DFT results

We ran r2SCAN molecular dynamics on one impact of a neutral 14.3 eV Xe atom on clean Pt(111) (incident at 45° from the normal, on a line that passes 1.61 Å from Pt at the top and 1.20 Å from Pt at the top, slab at 0 K) (remark: not checked against measurements; one trajectory, not a mean) and found that its KE of reflected Xe is 8.03 eV, its ratio of outgoing to incoming kinetic energy for scattered xenon is 56.1 %, its polar exit angle θf of scattered Xe, measured from the normal is 53 degrees and its angular deflection of the scattered xenon from its initial direction is 82 degrees.